Computed values

When bis(acetylacetonato)dioxomolybdenum adsorbed on a full inhibitor layer of (dimethylamino)trimethylsilane (bound by SiMe3(NMe2) → SiC5H14N* + ½ H2; 2.0 per nm²), less one molecule per cell, on W(110) (clean surface) (1.48 nm² supercell) is calculated with r2SCAN+rVV10, the shortest distance from the molecule's O to the surface's W is 2.03 Å, the shortest distance from the molecule's Mo to the surface's W is 2.63 Å, the precursor Mo height above the top non-hydrogen atom of the undisturbed layer is -2.3 Å and the Q$_{Bader}$(adsorbate) is -2.80 e.